First-principles data

otherwise hydrogen-covered silicon (110) surface, reaction SnCl2(g) → SnCl2* (addition to dangling bonds; the Sn atom bridges the two sites) at two bonded surface atoms (bare Si and bare Si), surface supercell of 1.25 nm²; HSE06-D3(BJ)//r2SCAN+rVV10 with a CCSD(T) cluster correction (remark: not checked against measurements; one of the step's bonds has already formed); adsorption energy before reaction (negative if bound) -0.99 eV
α-cristobalite SiO2(101) with 4.9 single silanols per nm², etch step (*NH)2(*O)SiF + HF(g) → (*NH)(*O)SiF2···*NH2 (HF adding across the Si-N back bond; NH in place of two of the site's O neighbours), 1.63 nm² cell; rev-vdW-DF2//r2SCAN+rVV10 (remark: not checked against measurements); adsorption energy before reaction (negative if bound) -0.55 eV; reaction energy (from the separated reactants to the product) -0.34 eV; reaction energy (from the separated reactants to the product, at the best site found) -0.41 eV
Si0.5Ge0.5(100)(2×1) with one Cl per dimer atom, etch step Cl(g) → Cl (on its neighbour Si), with the surface's Ge-Si parted (the first reaction of Cl• near the Ge-Si dimer bond of (*Si)2(*SiCl)GeCl), Si site with initial d(Si–Cl) = 2.04 Å and d(Si–Ge) = 2.38, 2.39, 2.46 Å, 1.22 nm² supercell; r2SCAN+rVV10 (remark: not checked against measurements; one random arrangement of the alloy; without the halogen atom's spin-orbit coupling); adsorption energy before reaction (negative if bound) -0.25 eV
Ge(111) with a monolayer of H (one on each outermost Ge atom), etch step (*Ge)3GeF + H2O(g) → (*Ge)2GeF(OH) + *GeH (H2O breaking the Ge-Ge back bond), in-plane cell area of 1.25 nm²; r2SCAN+rVV10 (remark: not checked against measurements); adsorption energy before reaction (negative if bound) -0.31 eV; reaction energy (from the separated reactants to the product) 0.50 eV
clean alpha-Al2O3 (0001), etch step *Al + *OH + HBr(g) → *Al-Br + H2O(g) (HBr turning OH into H2O; once the site has reacted with 1 HBr), in-plane cell area of 1.37 nm²; HSE06-D3(BJ)//r2SCAN+rVV10 (remark: not checked against measurements); adsorption energy before reaction (negative if bound) -1.02 eV; reaction energy (from the separated reactants to the separated products) 0.53 eV; reaction energy (from the separated reactants to the adsorbed products, before desorption) -0.97 eV; desorption energy of the gaseous product 1.51 eV
β-Si3N4(0001) with 6.0 NH2 and 6.0 NH per nm², reaction N-H* + SiMe3(NHSiMe3) → N-SiMe3* + SiMe3(NH2) (first ligand exchange), 1.50 nm² cell; ωB97M-V//r2SCAN+rVV10 with a CCSD(T) cluster correction (remark: not checked against measurements); adsorption energy before reaction (negative if bound) -0.69 eV; reaction energy (from the separated reactants to the separated products) -0.21 eV; reaction energy (from the separated reactants to the adsorbed products, before desorption) -0.73 eV; desorption energy of the gaseous product 0.52 eV